Computed values

## Mn2NiIn3 (P4/mmm), +3% biaxial strain in the (110) plane, other dimensions held
PBEsol results
mean distance to the nearest neighbour: 2.773 Å
shortest distance from Ni to its first shell of neighbours: 2.690 Å
longest distance from Ni to its first shell of neighbours: 3.045 Å